[PBEsol ΔSCF on r2SCAN+rVV10 geometries] a-SiO2 with OH coverage of 4.1 nm⁻², surface O atom (bonded to Si, and to Si of the adsorbate; 0.5 Å below the adsorbate-free surface's top heavy atom; one of 2 alike) beside the adsorbed product of the step O-H* + O-Si(SiCl3)Cl2* → (O)2Si(SiCl3)Cl* + HCl (earlier: Si2Cl6 binds at O-H and loses Cl as HCl; SiCl3 = trichlorosilyl), adsorbed at a surface density of 0.69 × 10¹⁴ per cm² (remark: its lab check passed, but had no case like this; one small patch, and a learned potential made the glass; the surface is metastable, as it has a lower form; the product may have lower forms): binding energy E_b of the oxygen 1s level with respect to the vacuum level of the surface without adsorbates (calibrated to one measured line) = 538.15 eV, oxygen 1s core-electron binding energy shift (ΔCEBE) from the same level in the substrate = -0.01 eV